Calculated properties

amorphous In-Ga-Zn-O (In:Ga:Zn = 3:1:2), O atom (bonded to 2 In and 1 Ga; 3.16 Å from the defect) at interstitial H (charge -1; as a hydroxyl; nearest metals Ga at 2.4 Å, In at 2.6 Å, In at 2.7 Å, Zn at 3.3 Å and In at 3.6 Å) / LAK on r²SCAN geometries (remark: such values missed their lab check; a learned potential made the glass; it may ionize in a larger cell; metals trap two of the electrons, and in HSE06 such forms are almost never as stable as charge +1) / ¹⁷O quadrupole coupling C_Q (eQV_zz/h): 5.34 MHz